{"compound": "sodium gold oxide NaAu3O4", "space_group": "P21/c", "method": "DFT (r2SCAN)", "formation enthalpy [eV per atom]": -0.50}